Within r2SCAN, CrN in I4/mmm is found to have a S-wave velocity of the polycrystalline material of 5.624 km/s and a Debye temperature from elastic wave velocities of 890.7 K.